Computed values

a free-standing (010) film of 6 cation layers cut from polar orthorhombic (Pca21) Hf0.5Zr0.5O2, polar axis c, Hf and Zr in alternate planes, with 4 H2O taken up on each face per 27 Å² cell
functional: r2SCAN+rVV10
remark: not checked against measurements
average bond length of 4-fold coordinated surface O: 2.18 Å
Bader partial charge averaged over surface oxygen atoms bridging 4 cations: -1.35 e
average metal–OH bond length of surface μ_1-OH: 2.02 Å
mean Bader charge q_B of surface OH ligands bound to 1 metal centre: -0.66 e
⟨M–OH⟩ bond length for surface OH shared by 2 metal centers: 2.14 Å
average net charge from Bader analysis of surface OH attached to 2 metal centers: -0.68 e

a free-standing (101) film of 5 cation layers cut from tetragonal (P42/nmc) ZrO2, indexed on a 3.6 × 3.6 × 5.2 Å cell, with 1 × (3 O replaced by 2 N) on each face per 45 Å² cell
functional: r2SCAN+rVV10
remark: not checked against measurements; it may have no barrier to the lower form; only metastable
mean d(M–O_4c) on the higher-E_vac face: 2.18 Å
mean net atomic charge from Bader analysis for oxygen bonded to 4 cations at the surface with the higher vacuum energy level: -1.35 e

freestanding (-111)-oriented monoclinic HfO2 (P21/c) thin film with a thickness of 5 cation layers, 44 Å² surface cell, 2 O swapped for NH on each of the top and bottom faces
functional: r2SCAN+rVV10
remark: not checked against measurements
average bond length of 4-fold coordinated surface O: 2.18 Å
Bader partial charge averaged over surface oxygen atoms bridging 4 cations: -1.35 e